Calculated properties

Compound & Symmetry & Method & Magnetization M [μB per atom] \\
\hline
VGaInF6 & No. 149 & r²SCAN+U & 0.00 \\